At the r2SCAN meta-GGA level, rhombohedral Y4Si3S12 in #161 shows a Bader volume averaged over Y sites of 14.8 Å3, a Bader volume averaged over Si sites of 5.5 Å3 and a Bader volume averaged over S sites of 27.1 Å3.
According to r2SCAN meta-GGA, monoclinic Sc6BiAs2Te3 in #12 has a Bader volume averaged over Sc sites of 12.1 Å3, a Bader volume averaged over Bi sites of 38.1 Å3, a Bader volume averaged over As sites of 32.1 Å3 and a Bader volume averaged over Te sites of 38.1 Å3.
According to r2SCAN+rVV10, C30H38O6 in P-1 has a Bader volume averaged over C sites of 9.1 Å3, a Bader volume averaged over H sites of 6.5 Å3 and a Bader volume averaged over O sites of 15.8 Å3.
At the r2SCAN meta-GGA level, hexagonal Ba2Ca3Al5Si5 in #187 shows a Bader volume averaged over Ba sites of 28.9 Å3, a Bader volume averaged over Ca sites of 14.8 Å3, a Bader volume averaged over Al sites of 14.6 Å3 and a Bader volume averaged over Si sites of 38.0 Å3.